{"compound": "N on O's site in amorphous In-Ga-Zn oxide (In:Ga:Zn = 5:1:6)", "method": "HSE06 (relaxed in HSE06)", "remark": "a learned potential made the glass; not checked against measurements, and a related check on crystals missed", "site-to-site standard deviation of the oxygen vacancy filling energy (from ½N2, charge 0 → -1, E_F at the conduction band minimum) [eV]": 0.35, "site-to-site standard deviation of the oxygen vacancy filling energy (from ½N2, charge +2 → -1, E_F at the conduction band minimum) [eV]": 0.59}
{"compound": "substitutional F on the O site in amorphous In-Ga-O (In:Ga = 3:1)", "method": "HISS", "remark": "a learned potential made the glass; not checked against measurements; the sites that gave a value needn't be typical", "site-to-site standard deviation of the oxygen vacancy filling energy (from ½F2, charge 0 → +1, E_F at the conduction band minimum) [eV]": 0.39}
{"compound": "Cl on O's site in amorphous In-Ga-Zn oxide (In:Ga:Zn = 1:1:2)", "method": "HSE06 (relaxed in HSE06)", "remark": "a learned potential made the glass; not checked against measurements; the sites that gave a value needn't be typical", "site-to-site standard deviation of the oxygen vacancy filling energy (from ½Cl2, charge 0 → +1, E_F at the conduction band minimum) [eV]": 0.23}
{"compound": "chlorine substituting for oxygen in amorphous In2O3", "method": "DD-PBE0", "remark": "a learned potential made the glass; not checked against measurements; the sites that gave a value needn't be typical", "site-to-site standard deviation of the oxygen vacancy filling energy (from ½Cl2, charge 0 → +1, E_F at the conduction band minimum) [eV]": 0.32, "site-to-site standard deviation of the oxygen vacancy filling energy (from ½Cl2, charge +2 → +1, E_F at the conduction band minimum) [eV]": 0.26}
{"compound": "F on O's site in amorphous InGaZnO4 (cooled at 3 K/ps)", "method": "DFT-HSE06", "remark": "a learned potential made the glass; not checked against measurements", "site-to-site standard deviation of the oxygen vacancy filling energy (from ½F2, charge 0 → +1, E_F at the conduction band minimum) [eV]": 0.40, "site-to-site standard deviation of the oxygen vacancy filling energy (from ½F2, charge +2 → +1, E_F at the conduction band minimum) [eV]": 0.70}
{"compound": "substitutional N on the O site in amorphous In-Ga-O (In:Ga = 1:2)", "method": "DD-PBE0", "remark": "a learned potential made the glass; not checked against measurements, and a related check on crystals missed", "site-to-site standard deviation of the oxygen vacancy filling energy (from ½N2, charge 0 → -1, E_F at the conduction band minimum) [eV]": 0.72, "site-to-site standard deviation of the oxygen vacancy filling energy (from ½N2, charge +2 → -1, E_F at the conduction band minimum) [eV]": 0.90}
{"compound": "F on O's site in amorphous In-Ga-Zn oxide (In:Ga:Zn = 10:1:1)", "method": "DD-PBE0", "remark": "a learned potential made the glass; not checked against measurements; the sites that gave a value needn't be typical", "site-to-site standard deviation of the oxygen vacancy filling energy (from ½F2, charge 0 → +1, E_F at the conduction band minimum) [eV]": 0.49}
{"compound": "nitrogen substituting for oxygen in amorphous indium gallium zinc oxide (In:Ga:Zn = 4:2:3)", "method": "HISS", "remark": "a learned potential made the glass; not checked against measurements, and a related check on crystals missed; the sites that gave a value needn't be typical", "site-to-site standard deviation of the oxygen vacancy filling energy (from ½N2, charge +2 → -1, E_F at the conduction band minimum) [eV]": 0.92}